With ωB97M-V/SMD//B3LYP-D4, we obtain for the breaking of the Si-O bond in a cluster model of SiO₂, SiF₃-OSi(OH)₃, on reaction with H₂PO₄⁻ in the aqueous phase (3 further explicit waters, etchant at 1 mol/L, associative path) (remark: this method missed its lab check; no saddle was found, so a constrained structure stands in for it) an electronic energy of the first transition state relative to the separated reactants (Si-O forms) of -62.8 kJ/mol.
Calculations on the splitting of the silicon model compound Si(SiH₃)F₂-SiH₃ at the Si-Si bond by H₃PO₄ in water (3 further explicit waters, etchant at 1 mol/L, associative path) with ωB97M-V/SMD//B3LYP-D4 (remark: this method missed its lab check; the vibrations don't confirm a saddle) yield an electronic energy of the first transition state relative to the separated reactants (Si-O forms) of -43.8 kJ/mol.
With ωB97M-V/SMD//B3LYP-D4, we obtain for the reaction of NH₃ with SiH₂(GeH₃)–GeH₃ (model compound for SiGe) that cleaves the Si–Ge linkage in aqueous solution (3 further explicit waters, etchant at 1 mol/L, direct path with no adduct) (remark: this method missed its lab check; no saddle was found, so a constrained structure stands in for it) an electronic energy of the first transition state relative to the separated reactants (Si-N forms and Si-Ge breaks) of 65.3 kJ/mol.
With ωB97M-V/SMD//B3LYP-D4, we obtain for the silicon nitride wet-etch step in which aqueous H₃O⁺ breaks the Si-N bond of the model cluster Si(NH₂)F₂-NH₂ by acid hydrolysis (3 further explicit waters, etchant at 1 mol/L, associative path) (remark: this method missed its lab check; no saddle was found, so a constrained structure stands in for it) an electronic energy of the first transition state relative to the separated reactants (Si-O forms) of -33.7 kJ/mol.
Calculations on the aqueous cleavage of the Si-N bond of Si(NHSiH3)2(NH2)-NH2 (a cluster model of silicon nitride) by acid hydrolysis with H3O⁺ (3 further explicit waters, etchant at 1 mol/L, associative path) with ωB97M-V/SMD//B3LYP-D4 (remark: this method missed its lab check; the vibrations don't confirm a saddle) yield an electronic energy of the first transition state relative to the separated reactants (Si-O forms) of -72.6 kJ/mol.
Calculations on the wet-etch step in which NH₃ in water breaks the Si-F bond of SiF₃-F (3 further explicit waters, etchant at 1 mol/L, associative path) with ωB97M-V/SMD//B3LYP-D4 (remark: this method missed its lab check; no saddle was found, so a constrained structure stands in for it) yield an electronic energy of the first transition state relative to the separated reactants (Si-O forms and 2 H transfers) of -16.1 kJ/mol.
With ωB97M-V/SMD//B3LYP-D4, we obtain for the breaking of the Ga-As bond in a cluster model of GaAs, Ga(OH)₂(H₂O)-AsH₂, on reaction with OH⁻ in the aqueous phase (6 further explicit waters, etchant at 1 mol/L, hydrolysis) (remark: this method missed its lab check; no saddle was found, so a constrained structure stands in for it; includes the metal's uptake of water; the metal may hold too few waters) an electronic energy of the first transition state relative to the separated reactants (Ga-As breaks) of -42.7 kJ/mol.
With ωB97M-V/SMD//B3LYP-D4, we obtain for the aqueous cleavage of the Si-O bond of SiF3-OSi(NH2)3 (a cluster model of silicon oxynitride) by F⁻ (3 further explicit waters, etchant at 1 mol/L, associative path) (remark: this method missed its lab check; no saddle was found, so a constrained structure stands in for it) an electronic energy of the first transition state relative to the separated reactants (Si-F forms) of -37.9 kJ/mol.
Calculations on the aqueous SiH(SiH₃)₂–Cl + F⁻ reaction (Si–Cl scission, cluster model of Si after halogen etching) (3 further explicit waters, etchant at 1 mol/L, associative path) with ωB97M-V/SMD//B3LYP-D4 (remark: this method missed its lab check; no saddle was found, so a constrained structure stands in for it) yield an electronic energy of the first transition state relative to the separated reactants (Si-F forms) of -28.0 kJ/mol and an electronic energy of the second transition state relative to the separated reactants (Si-Cl breaks) of -64.1 kJ/mol.
With ωB97M-V/SMD//B3LYP-D4, we obtain for the oxidative attack of aqueous HO₂⁻ on the Si–Ge bond of the Si(GeH₃)₂F–GeH₃ cluster model of SiGe (3 further explicit waters, etchant at 1 mol/L, multistep oxidation) (remark: this method missed its lab check; no saddle was found, so a constrained structure stands in for it) an electronic energy of the first transition state relative to the separated reactants (Si-O forms) of -28.3 kJ/mol.
Calculations on the H₃PO₄-assisted SiF₃-NH₂ + H2O reaction (aqueous Si–N cleavage, silicon nitride cluster model) (3 further explicit waters, etchant at 1 mol/L, associative path) with ωB97M-V/SMD//B3LYP-D4 (remark: this method missed its lab check; no saddle was found, so a constrained structure stands in for it) yield an electronic energy of the first transition state relative to the separated reactants (Si-O forms) of -24.2 kJ/mol.
With ωB97M-V/SMD//B3LYP-D4, we obtain for the attack of aqueous NH₃ on SiH(SiH₃)₂–H (molecular model of Si) with Si–H bond rupture (3 further explicit waters, etchant at 1 mol/L, direct path with no adduct) (remark: this method missed its lab check; no saddle was found, so a constrained structure stands in for it) an electronic energy of the first transition state relative to the separated reactants (Si-N forms and Si-H breaks) of 106.2 kJ/mol.
Calculations on the reaction in water in which HO₂⁻ oxidizes the Si-H bond of Si(GeH₃)F₂-H (a molecular model of SiGe) (3 further explicit waters, etchant at 1 mol/L, multistep oxidation) with ωB97M-V/SMD//B3LYP-D4 (remark: this method missed its lab check; no saddle was found, so a constrained structure stands in for it) yield an electronic energy of the first transition state relative to the separated reactants (Si-O forms) of -29.3 kJ/mol.
Calculations on the aqueous oxidation of the Si-H bond of SiF3-H by HO2⁻ (3 further explicit waters, etchant at 1 mol/L, multistep oxidation) with ωB97M-V/SMD//B3LYP-D4 (remark: this method missed its lab check; no saddle was found, so a constrained structure stands in for it) yield an electronic energy of the first transition state relative to the separated reactants (Si-O forms) of -22.2 kJ/mol.
With ωB97M-V/SMD//B3LYP-D4, we obtain for the aqueous cleavage of the Si-Si bond of SiH2F-SiH3 (a cluster model of silicon) by OH⁻ (3 further explicit waters, etchant at 1 mol/L, associative path) (remark: this method missed its lab check; no saddle was found, so a constrained structure stands in for it) an electronic energy of the first transition state relative to the separated reactants (Si-O forms and H transfer) of -20.9 kJ/mol.
Calculations on the aqueous cleavage of the Zr-O bond of Zr(OH)3-OZr(OH)3 (a cluster model of ZrO2) by HO2⁻ (keeping its O-O bond) (3 further explicit waters, etchant at 1 mol/L, a path on which the metal first binds the new group) with ωB97M-V/SMD//B3LYP-D4 (remark: this method missed its lab check; no saddle was found, so a constrained structure stands in for it; includes the metal's uptake of water; the metal may hold too few waters; forms with a further bridge, which can be much lower, were left out) yield an electronic energy of the first transition state relative to the separated reactants (Zr-O forms) of -137.7 kJ/mol.